crystal & case & theory & remark & isotropic hyperfine interaction with the ²⁹Si nucleus [MHz] & A$_{dip}$(²⁹Si) (A∥ = A$_{iso}$ + 2A_dip) [MHz] \\
\hline
diamond cubic silicon & gold substitutional paired with a boron substitutional, charge +1, spin 1/2, about C3v symmetry, nucleus: Si with 4 Si at 2.35 to 2.36 Å, 5.74 Å from the atom with the most spin, mean of 3 alike & r2SCAN on HSE06 geometries & sensitive to the k-mesh; the isotropic part lacks core polarization & -6.54 & -1.58 \\